amorphous In-Ga-Zn oxide (In:Ga:Zn = 3:1:1), Zn atom (bonded to 5 O; 2.41 Å from the defect) at interstitial H (charge +1; as a hydroxyl; nearest metals Ga at 2.4 Å, Zn at 2.4 Å, Zn at 2.7 Å, In at 3.0 Å and In at 3.2 Å) | DFT-r2SCAN (remark: not checked against measurements; a learned potential made the glass; without the cell's charged background, about 0.2 eV higher per unit of positive charge; with the core hole its sign may differ) | Zn 1s binding energy shift in the initial-state approximation, relative to the Zn mean in the pristine film -0.11 eV | ΔEB(Zn 1s, initial state) with respect to the same site in the defect-free cell 0.24 eV